Crystal, Space group, Functional, Remark, Result
Kr (krypton), "Im-3m, #229", rVV10, doubtful, hole effective mass mh* harmonically averaged over directions 1.647 mₑ
TiVO4, "I4_1md, #109", AM05, -, density of states within about 0.4 eV of the Fermi energy 0.332 states/eV per atom; spin polarization P close to the Fermi level 81.95 %; largest atomic spin magnetic moment 0.923 Bohr magnetons
ordered Ba0.5Sr0.5Al2Te2Se2, "C222, #21", TASK, -, theoretical minimum direct band gap 4.022 eV
PtCd7, "Fm-3m, #225", DFT (r2SCAN), -, density of states within about 0.2 eV of the Fermi energy 0.278 states/eV per atom